crystal  space group  case  functional  formation energy E_f [eV]
BaAl2S4 (barium aluminum sulfide)  P4/nbm  neutral S-site vacancy (V_S), 28-atom simulation cell, with respect to the elemental phases  HSE06 hybrid DFT  3.8
Ag9Cu3Sn4  Pm  neutral interstitial H atom (H_i), 32-atom simulation cell, with respect to the elemental phases  DFT (PBEsol)  0.6
IrAg2Zn5  C2/m  neutral Ag-on-Ir antisite (Ag_Ir), 32-atom simulation cell, with respect to the elemental phases  DFT (PBEsol)  0.8
Ta2Al  I41/amd  neutral Ta vacancy (next to 4 Al and 8 Ta), 24-atom cell, Al-rich  SevenNet-l3i5 (machine-learned potential)  2.1